Computed values

crystal & space group & theory & result \\
\hline
Ba4Pd4Si3 & C2/c & DFT (r2SCAN) & average volume of barium atoms by Bader partitioning 28.3 Å^3; average volume of palladium atoms by Bader partitioning 26.4 Å^3; average volume of silicon atoms by Bader partitioning 23.4 Å^3 \\
Sc4CSe3 & I4/mmm & DFT (r2SCAN) & average volume of scandium atoms by Bader partitioning 11.0 Å^3; average volume of carbon atoms by Bader partitioning 21.4 Å^3; average volume of selenium atoms by Bader partitioning 28.3 Å^3 \\
Mg8RuIr2 & Immm & DFT (r2SCAN) & average volume of magnesium atoms by Bader partitioning 6.5 Å^3; average volume of ruthenium atoms by Bader partitioning 48.5 Å^3; average volume of iridium atoms by Bader partitioning 45.6 Å^3 \\
Tl3InSe2 & C2/m & r2SCAN+rVV10 & average volume of thallium atoms by Bader partitioning 31.9 Å^3; average volume of indium atoms by Bader partitioning 28.3 Å^3; average volume of selenium atoms by Bader partitioning 30.5 Å^3 \\
MgTiCo4 & F-43m & DFT (r2SCAN) & average volume of magnesium atoms by Bader partitioning 5.3 Å^3; average volume of titanium atoms by Bader partitioning 11.1 Å^3; average volume of cobalt atoms by Bader partitioning 15.0 Å^3 \\
ordered Ba0.5Ca0.5Ni2Si & P-6m2 & DFT (r2SCAN) & average volume of barium atoms by Bader partitioning 27.6 Å^3; average volume of calcium atoms by Bader partitioning 14.4 Å^3; average volume of nickel atoms by Bader partitioning 16.5 Å^3; average volume of silicon atoms by Bader partitioning 18.9 Å^3 \\
C14H20N2NaO2P & Cc & r2SCAN+rVV10 & average volume of sodium atoms by Bader partitioning 9.7 Å^3; average volume of carbon atoms by Bader partitioning 9.4 Å^3; average volume of phosphorus atoms by Bader partitioning 24.0 Å^3; average volume of oxygen atoms by Bader partitioning 14.9 Å^3; average volume of nitrogen atoms by Bader partitioning 18.5 Å^3; average volume of hydrogen atoms by Bader partitioning 7.0 Å^3 \\
YCu3Ga2 & Cmmm & DFT (r2SCAN) & average volume of yttrium atoms by Bader partitioning 15.5 Å^3; average volume of copper atoms by Bader partitioning 14.5 Å^3; average volume of gallium atoms by Bader partitioning 16.9 Å^3 \\